the aqueous cleavage of the Ge-O bond of Ge(OH)3-OSiH3 (a cluster model of SiGe's oxide) by acid hydrolysis with H3O⁺, 3 further explicit waters, etchant at 1 mol/L, associative path / LC-ωPBE-D3(BJ)/SMD//B3LYP-D4 (remark: this method missed its lab check; probably too high, as the hydronium must stay beside the bond) / free energy of the pre-reaction complex with respect to the isolated reactants at 25 °C 30.7 kJ/mol / G(TS1) − G(separated reactants) for Ge–O formation at 25 °C 55.2 kJ/mol / Gibbs free energy of the first intermediate (adduct) relative to the separated reactants at 25 °C 52.4 kJ/mol / G_rel of intermediate 2 (adduct, 25 °C, reference: reactants at infinite separation) 63.6 kJ/mol / ΔG‡ for Ge-O cleavage with H transfer via TS3 measured from the separated reactants at 25 °C 65.0 kJ/mol / ΔG of the product complex vs. separated reactants (25 °C) 50.3 kJ/mol
pristine Si(001)(2×1), band of the umbrella of SiH3 bonded to Si (mixed with the wag of SiH2 bonded to C and Si; one mode per cell) at the reacting site after the step Si2H6(g) → Si2H5* + H* (at the two atoms of one dimer (bare Si and bare C)), 2.4 nm² cell / r2SCAN+rVV10 (remark: the product may have lower forms) / harmonic frequency 860 cm⁻¹ / harmonic frequency with H replaced by D 672 cm⁻¹
CH2CCHC(CH2)OH on the silicon-terminated PtSi(011) surface, Miller index referred to axes b < a < c / detailed balance with unit sticking on r2SCAN+rVV10//rev-vdW-DF2 (remark: the same calculation in rev-vdW-DF2 missed its lab check on binding energies) / log10(k_des/s⁻¹) at 200 °C -17.3 / log10(k_des/s⁻¹) at 300 °C -11.1 / log10(k_des/s⁻¹) at 400 °C -6.7
ReGe2 (C2/m), r2SCAN structure, axes b < c < a / r2SCAN + Boltzmann transport with a constant mean free path (remark: not checked against measurements) / three-axis-averaged transverse orbital Δρ/ρ(0) at Bℓ = 100 T nm (ℓ the mean free path) 2.4 % / three-axis-averaged transverse orbital Δρ/ρ(0) at Bℓ = 1000 T nm (ℓ the mean free path) 68 % / orbital magnetoresistance with field parallel to current (average of three axes, B times mean free path = 100 T nm) 0.88 % / orbital magnetoresistance with field parallel to current (average of three axes, B times mean free path = 1000 T nm) 16 %
clean a-HfO2, etch step CH3Cl(g) → CH3 (on 1 O) + Cl (on 1 Hf) (CH3Cl breaking its C-Cl bond), 1.19 nm² cell / transition-state theory on ωB97M-V//r2SCAN+rVV10 (remark: not checked against measurements; one patch of a glass that a learned potential made) / log10 of the reaction rate per free site (s⁻¹) from the gas at 1 Torr and 250 °C -3.3 / log10 of the reaction rate per free site (s⁻¹) from the gas at 1 Torr and 600 °C -1.2 / log10 of the kinetic constant in s⁻¹ for the adsorbed molecule passing over the barrier at 25 °C -13.0 / log10 of the kinetic constant in s⁻¹ for the adsorbed molecule passing over the barrier at 250 °C -2.1 / log10 of the kinetic constant in s⁻¹ for the adsorbed molecule passing over the barrier at 600 °C 3.7
magnesium oxide, Ni_i / r2SCAN with HSE06 band edges (remark: a lower state may be missing; such peaks were too low in GaN) / vertical emission energy for radiative hole capture by the 0 state 2.49 eV
iridium (No. 225), freestanding 1.11 nm (111) film, 5 atomic layers, with 7.8 H atoms/nm² adsorbed in an ordered layer on the top face / RPBE on rescaled r2SCAN geometries (remark: not checked against measurements) / adsorption energy per H atom relative to ½ H2 (negative = bound, no ZPE) -0.36 eV
beta-gallium oxide, nearest-neighbor N_O–Ga_i pair, charge +2, at a 3-fold site of O and a 4-fold site of Ga, C1 but nearly Cs symmetry, atom: the defect's N, with 4 Ga as neighbours / DFT (r2SCAN) / largest eigenvalue of the on-site force-constant matrix (all other atoms held fixed) 33.1 eV/Å² / on-site force constant along the intermediate principal axis (all other atoms fixed) 23.8 eV/Å² / on-site force constant along the softest direction (all other atoms fixed) 17.2 eV/Å²
zircon-type hafnium silicate, nearest-neighbor P_Si–V_Si pair, in its lowest form at each charge / DFT (r2SCAN) (remark: not checked against measurements) / relaxation volume of the defect with charge 0 1.1 Å³
amorphous SiO2 with a methylated surface, used as a model of SiOCH, having 2.8 Si-CH3 and 1.4 OH per square nanometer, reaction O-[C4H12NSi]* + Ru(dmpd)2 → O-Ru(dmpd)* + [C4H12NSi]dmpd (Ru(dmpd)2 = bis(2,4-dimethylpentadienyl)ruthenium) at a full inhibitor layer of bis(dimethylamino)dimethylsilane (bound by SiMe2(NMe2)2 + H* → SiC4H12N* + C2H7N; 0.7 per nm²), 1.45 nm² cell, gas at 10 Pa / transition-state theory on ωB97M-V//r2SCAN+rVV10 (remark: not checked against measurements; from a constrained structure, not a true saddle; one patch of a glass that a learned potential made; the slab may have a lower form; with estimated vibrations) / log k (base 10, k in s⁻¹) for the surface reaction from the adsorbed state at 250 °C -34.0
one F atom replacing one O atom in amorphous In-Ga oxide (In:Ga atomic ratio 2:1), mean over sites / hybrid DFT (HSE06) (remark: a learned potential made the glass; not checked against measurements; some of its traps are shallow in r2SCAN, and may ionise in a larger cell) / transition level ε(−/+) measured down from the CBM -1.15 eV
CN adlayer on the Si-terminated IrSi(011) surface (axes b < a < c), 1.57 nm² cell / RPBE//rev-vdW-DF2 (remark: not checked against measurements; the surface itself rearranges; at best metastable in rev-vdW-DF2; may be far too high, as forms that rebuild the surface were set aside) / coverage-dependent average formation energy per adsorbate, θ = 13.3 nm⁻², relative to CH4, NH3 and H2 in the gas phase 3.93 eV